Computed values

Formula  Space group  Method  Remark  Result
IrCo2Nb  Cmcm  DFT-r2SCAN  -  nearest neighbours (Co–Ir) 2.54 Å; nearest neighbours (Nb–Co) 2.63 Å
YbVAs2O8  C2/m  r2SCAN+U  -  states at the Fermi level per eV per atom of its element (Yb 5d) 0.007; states at the Fermi level per eV per atom of its element (Yb 4f) 4.63; states at the Fermi level per eV per atom of its element (V 3d) 1.26; states at the Fermi level per eV per atom of its element (As 4s) 0.006; states at the Fermi level per eV per atom of its element (As 4p) 0.011; states at the Fermi level per eV per atom of its element (O 2p) 0.069
MgMn2WO6  P21/c  r2SCAN+U  -  nearest neighbours (W–O) 1.91 Å; nearest neighbours (Mg–O) 2.04 Å; nearest neighbours (Mn–O) 2.12 Å
Li2CdRuF8  Cmmm  DFT-r2SCAN  -  net moment 0.00 μB per atom
Cu3O5B  P2_1/c  DFT-r2SCAN  -  hole mass (at 9° from the normal to the bc plane) 2.0 m_e; hole mass (along b) 2.7 m_e; hole mass (at 9° from c) 5.3 m_e
CuLaO3  P2_1/c  DFT-r2SCAN  -  hole mass (at 2° from c) 2.4 m_e; hole mass (along b) 3.0 m_e; hole mass (at 2° from the normal to the bc plane) 16 m_e
IrHfK2O6  Fm-3m  DFT-r2SCAN  -  energy of formation -2.08 eV per atom
La2CF  R-3m  DFT-r2SCAN  metallic, and in good metals electrons carry most of the heat  bulk over shear modulus 1.87; longitudinal sound speed 4.59 km/s; transverse sound speed 2.57 km/s; mean sound speed 2.86 km/s; Debye temperature 316 K; minimum lattice thermal conductivity 0.74 W/(m K)
Mo4Nb3Ta2  P-3m1  DFT-r2SCAN  -  volume 16.8 Å³ per atom
NiZnSrF6  P-31c  DFT-HSE06  -  calculated least direct gap 6.43 eV
ZnFe2Zr2  Immm  DFT-r2SCAN  -  plasma frequency 2.54 eV; rms Fermi velocity 2.20 ×10⁵ m/s; resistivity times mean free path 19.1 ×10⁻¹⁶ Ω m²; lowest plasma frequency 2.34 eV; highest plasma frequency 2.90 eV; resistivity times mean free path along best axis 15.7 ×10⁻¹⁶ Ω m²
Al2Ta3  P4_132  DFT-r2SCAN  -  bulk modulus 183 GPa